r2SCAN+rVV10 run on In3Ni7 in #12, (100) face, film thickness 6.5 Å finished: surface energy = 1.76 J m⁻²
DFT (PBEsol) run on CrBaS3 in #194, (10-10) face, film thickness 17.1 Å finished: surface energy = 0.33 J m⁻²
r2SCAN meta-GGA run on Ni5Ru4V4 in #87, (100) face, film thickness 13.8 Å finished: surface energy = 3.00 J m⁻²
HSE06 hybrid DFT run on BiScO3 in #14, (001) face, film thickness 3.8 Å finished: surface energy = 0.38 J m⁻²
HSE06 hybrid DFT run on ZrHfCS in #160, (11-20) face, film thickness 6.7 Å (remark: doubtful: it includes the strain energy of another functional's geometry) finished: surface energy = 2.48 J m⁻²
BLYP run on MgMnAu2 in P4/mmm, (110) surface, 4.5 Å film (remark: doubtful: it includes the strain energy of another functional's geometry) finished: surface energy = 0.77 J m⁻²
PET-OMat-S (machine-learned potential) run on Al2IrHf in #63, (010) face, film thickness 19.1 Å finished: surface energy = 1.60 J m⁻²
DFT (PBEsol) run on NiRu3 in #187, (11-20) face, film thickness 4.0 Å finished: surface energy = 3.34 J m⁻²
DFT (PBEsol) run on AlIn4P4As in #119, (100) face, film thickness 4.1 Å finished: surface energy = 0.59 J m⁻²
MACE-MPA-0 (machine-learned potential) run on scheelite-type scandium vanadate, (101) face, film thickness 13.2 Å finished: surface energy = 0.60 J m⁻²
DFT-LDA run on MoWTi2C4 in #160, (11-20) face, film thickness 4.6 Å (remark: doubtful: it includes the strain energy of another functional's geometry) finished: surface energy = 3.63 J m⁻²
DFT-LDA run on Bi4PdRh in #123, (101) face, film thickness 11.6 Å (remark: doubtful: it includes the strain energy of another functional's geometry) finished: surface energy = 0.81 J m⁻²
HSE12 run on Ga3PdSc4 in #123, (110) face, film thickness 7.0 Å (remark: doubtful: it includes the strain energy of another functional's geometry) finished: surface energy = 1.33 J m⁻²
r2SCAN meta-GGA run on ZnLiNaSe2 in #12, (110) face, film thickness 7.6 Å finished: surface energy = 0.55 J m⁻²
DFT (PBEsol) run on Nb4VMn5 in P4/mmm, (110) surface, 4.2 Å film (remark: doubtful) finished: surface energy = 2.69 J m⁻²
rev-vdW-DF2 run on Sr5Ca in Pmmn, (010) surface, 6.2 Å film (remark: doubtful: it includes the strain energy of another functional's geometry) finished: surface energy = 0.48 J m⁻²